First-principles data

Calculations on the band of the O-H stretch of hydrogen-bonded OH bonded to Hf and Si (one mode per cell) at the reacting site after the step O-H* + (O)2Hf(NEtMe)2* → (O)3Hf(NEtMe)* + HNEtMe (earlier: Hf(NEtMe)4 binds at O-H and loses NEtMe as HNEtMe, then the grafted group loses NEtMe as HNEtMe to another O-H) on a-SiO2 (4.1 OH/nm²) (A_cell = 1.5 nm²) with r2SCAN+rVV10 (remark: such values missed their lab check in r2SCAN+rVV10; one small patch, and a learned potential made the glass; the product may have lower forms) yield a harmonic frequency ω of 3569 cm⁻¹ and a harmonic band position after H → D exchange of 2598 cm⁻¹.

With r2SCAN+rVV10, we obtain for a gain peak (mostly the up-and-down vibration of H bonded to three Mo) in the infrared difference spectrum (after less before, reacting groups only, field normal to the surface, 20 cm-1 line width) of the step OH* → O* + H* (earlier: OH is adsorbed alone) on adsorbate-free Mo(110) (A_cell = 1.1 nm²) (remark: such values missed their lab check in r2SCAN+rVV10; the product may have lower forms) a harmonic frequency ω of 1188 cm⁻¹.

Calculations on Ca on Ga's site next to interstitial F in wurtzite GaN (space group P63mc) (charge -1, C1 symmetry, local vibrational mode: the 8th highest of 9, in a phonon gap) with DFT (r2SCAN) (remark: its lab check passed, but had no case like this) yield a harmonic frequency ω of 392 cm⁻¹.

With rev-vdW-DF2, we obtain for the band of the Hf-Cl stretch of Cl bonded to Hf (mixed with the Hf-O stretch of OH bonded to two Hf; one mode per cell) at the reacting site before the step O-H* + (O)2HfCl2* → (O)3HfCl* + HCl (earlier: HfCl4 binds at O-H and loses Cl as HCl, then the grafted group loses Cl as HCl to another O-H; one surface proton had also moved) on hydroxylated (001) surface of monoclinic HfO2 with 7.6 bridging OH groups per nm² (A_cell = 1.1 nm²) (remark: such values missed their lab check in r2SCAN+rVV10; less sure, as it couples to atoms that were held) a harmonic frequency ω of 361 cm⁻¹.

Calculations on a B self-interstitial in c-boron nitride (charge -1, Cs but nearly C2v symmetry, local vibrational mode: the 2nd highest of 3, mostly of atoms other than the defect's B) with PBEsol at r2SCAN's lattice yield a harmonic frequency ω of 1508 cm⁻¹.

With DFT (r2SCAN), we obtain for the O–O complex (O_i–O_i) in hexagonal lanthanum sesquioxide (charge -2, at a 6-fold site of O, C1 symmetry, local vibrational mode: the highest of 6, mainly a stretch of O-O) (remark: its lab check passed, but had no case like this) a harmonic frequency ω of 925 cm⁻¹, a harmonic frequency calculated in the 70-atom host supercell with one k-point of 925 cm⁻¹, a harmonic frequency with ¹⁸O replacing ¹⁶O at both O sites of the defect of 900 cm⁻¹ and a harmonic vibrational frequency with one ¹⁶O atom 1.46 Å from the defect's O replaced by ¹⁸O of 899 cm⁻¹.

Calculations on the F–Be complex (F_O–Be_Ga) in beta-gallium sesquioxide (space group C2/m) (charge 0, at a 4-fold site of Ga and a 3-fold site of O, Cs symmetry, local vibrational mode: the highest of 2) with PBEsol at r2SCAN's lattice (remark: its lab check passed, but had no case like this) yield a harmonic frequency ω of 897 cm⁻¹.

With DFT-PBEsol, we obtain for the band of the N-H stretch of hydrogen-bonded NH bonded to two Si (one mode per cell) at the reacting site after the step O-H* + Hf(NMe2)4 → O-Hf(NMe2)3* + HNMe2 on β-Si3N4(0001) with 6.0 OH and 6.0 NH per nm² (1.5 nm² cell) (remark: such values missed their lab check in r2SCAN+rVV10; the product may have lower forms) a harmonic frequency ω of 3361 cm⁻¹.